Calculations on LiHgI3 (C2/m) with HSE06+D3(BJ) yield a ΔHf of -1.03 eV atom⁻¹.

Calculations on ZrFeRhGa (F-43m) with BLYP yield a ΔHf of -0.52 eV atom⁻¹.